Simulation summary

(110) face of silicon with every top atom singly terminated by hydrogen and a subsequent HCl loading of 2.4 nm⁻², recoil ejection of SiHCl2 from the surface, whole SiHCl2 group kicked along the outward surface normal, 1 Si–Si bond to the surface, group's Si atom 1.19 Å below the topmost atom, 1.25 nm² cell, 0 K by r²SCAN (remark: Bader's method divides the host's own bonds unreliably) → net atomic charge from Bader analysis of the Si atom about to be kicked 1.80 e, average Bader charge on the bonded Si neighbours prior to recoil 1.52 e